DFT-r2SCAN run on NaYCu2P2 (P-3m1) finished: imaginary dielectric function ε_2 (interband only) at 0.5 eV = 0.28, imaginary dielectric function ε_2 (interband only) at 0.75 eV = 0.81, imaginary dielectric function ε_2 (interband only) at 1 eV = 0.83, imaginary dielectric function ε_2 (interband only) at 1.25 eV = 1.3, imaginary dielectric function ε_2 (interband only) at 1.5 eV = 4.9, imaginary dielectric function ε_2 (interband only) at 2 eV = 16